Simulation summary

Calculations on GaMoB in Cmcm with r²SCAN yield a crystal density of 8.42 g/cc, an energy relative to the most stable decomposition products of 43 meV per atom, a cohesive energy of the solid of 5.20 eV atom⁻¹ and a DOS at the Fermi level of 0.23 per eV per atom. With r2SCAN+rVV10, we obtain for hexagonal perovskite Nb4Ba5O15 a crystal density of 6.32 g/cc, an energy relative to the most stable decomposition products of -58 meV per atom and a cohesive energy of the solid of 6.65 eV atom⁻¹. Calculations on AlPd2Mg in Fm-3m with GGA-PBEsol yield a crystal density of 7.48 g/cc and a DOS at the Fermi level of 0.37 per eV per atom. Calculations on Ge2P2S6 in P-1 with r2SCAN+rVV10 yield a crystal density of 2.98 g/cc and a cohesive energy of the solid of 3.62 eV atom⁻¹. With r²SCAN, we obtain for Ba3Ge2C6H3 in R3m a crystal density of 4.60 g/cc, an energy relative to the most stable decomposition products of 9 meV per atom, a cohesive energy of the solid of 5.12 eV atom⁻¹ and a DOS at the Fermi level of 0.15 per eV per atom. Calculations on Li4SrSi2 in R-3m with r²SCAN yield a crystal density of 2.02 g/cc, an energy relative to the most stable decomposition products of 124 meV per atom, a cohesive energy of the solid of 2.71 eV atom⁻¹ and a DOS at the Fermi level of 0.68 per eV per atom. With r²SCAN, we obtain for Ti12Hg7Sr5O36 in Immm a crystal density of 7.16 g/cc, an energy relative to the most stable decomposition products of 38 meV per atom and a cohesive energy of the solid of 5.50 eV atom⁻¹. With r2SCAN+rVV10, we obtain for NiK2P2 in Cmcm a crystal density of 2.77 g/cc, an energy relative to the most stable decomposition products of -31 meV per atom and a cohesive energy of the solid of 3.35 eV atom⁻¹. Calculations on PtThSb in F-43m with r²SCAN yield a crystal density of 11.51 g/cc, an energy relative to the most stable decomposition products of 183 meV per atom, a cohesive energy of the solid of 5.82 eV atom⁻¹ and a DOS at the Fermi level of 1.21 per eV per atom. With r²SCAN, we obtain for Al3Mo2Zr3B in P-62m a crystal density of 6.17 g/cc, an energy relative to the most stable decomposition products of 313 meV per atom, a cohesive energy of the solid of 5.26 eV atom⁻¹ and a DOS at the Fermi level of 0.83 per eV per atom. Calculations on SiHBr in Pnma with r2SCAN+rVV10 yield a crystal density of 2.80 g/cc, an energy relative to the most stable decomposition products of 48 meV per atom and a cohesive energy of the solid of 3.21 eV atom⁻¹. With r2SCAN+rVV10, we obtain for CsInBr3 in P21/c a crystal density of 4.00 g/cc, an energy relative to the most stable decomposition products of 43 meV per atom and a cohesive energy of the solid of 2.97 eV atom⁻¹.